Simulation summary

## TiSiNbGe3 (C2, #5), (100) face, film thickness 6.4 Å
PBEsol results
electronic DOS in a window of about ±0.2 eV centered on the Fermi energy: 0.556 states/eV per atom

## MgZnS2 (P-4m2), As substituting for S, 1 in 16
HSE06 results
calculated largest eigenvalue gap in the neighborhood of the Fermi level: 1.595 eV
calculated HOMO-LUMO gap: 1.375 eV
total spin magnetic moment of the cell: 1 Bohr magnetons
maximum local spin moment: 0.394 Bohr magnetons

## Hf2NbAl (Cmcm), neutral Hf interstitial, 32-atom cell
HSE06 results
electronic DOS in a window of about ±0.4 eV centered on the Fermi energy: 0.673 states/eV per atom

## WAlO4 (C2/m)
HSE06 results
mean Al–neighbor distance (6 nearest neighbors): 1.902 Å

## K2TlGaF6 (R-3, #148), substitutional selenium on the fluorine site (SeF), 1 in every 18 substituted
PBEsol results
total spin magnetic moment of the cell: 1 Bohr magnetons
maximum local spin moment: 0.443 Bohr magnetons

## La3In4Ge (I4/mcm), neutral Ge vacancy, 32-atom cell
r²SCAN+SOC results
electronic DOS in a window of about ±0.4 eV centered on the Fermi energy: 0.586 states/eV per atom

## TiPdGe (P-6m2, #187), (11-20) face, film thickness 6.4 Å
r²SCAN+rVV10 results
electronic DOS in a window of about ±0.2 eV centered on the Fermi energy: 0.720 states/eV per atom

## MgZn4O5 (I4/mmm, #139)
HSE06 results
lattice parameter a: 4.270 Å
b lattice parameter: 4.271 Å
cell length c: 21.35 Å
theoretical density: 6.241 g/cm³
average nearest-neighbor distance: 2.124 Å
mean Mg–neighbor distance (6 nearest neighbors): 2.126 Å

## Y3Sc2In2N7 (R3m, #160), substitutional lanthanum on the yttrium site (LaY) (site 1 of 3), 1 in every 9 substituted
HSE06 results
calculated largest eigenvalue gap in the neighborhood of the Fermi level: 1.840 eV
calculated HOMO-LUMO gap: 1.840 eV

## aragonite CaCO3, (001) face, film thickness 11.9 Å
r²SCAN+D3(BJ) results
conduction band minimum below the vacuum level: 0.4 eV

## Zr4SnPN2 (P-6m2, #187)
SevenNet-0 (machine-learned potential) results
incompressibility: 152 GPa

## Ti5GeSb2 (I4/mcm, #140), (101) face, film thickness 4.6 Å
HSE06 results
electron work function: 4.3 eV

## RbSb (P212121, #19), (001) face, film thickness 6.4 Å
PBEsol results
VBM depth below vacuum: 2.3 eV

## Hg2SiTe4 (I-42m, #121), (101) face, film thickness 5.6 Å
HISS results
remark: doubtful: it includes the strain energy of another functional's geometry
E_surf: 0.1 J m⁻²

## Ta3Nb2Au (P4/mmm), (110) surface, 9.4 Å film
PBEsol results
electronic DOS in a window of about ±0.2 eV centered on the Fermi energy: 1.143 states/eV per atom

## USeO5 (P21/m, #11), two-dimensional crystal, 1-layer slab
rVV10 results
calculated band gap: 2.1 eV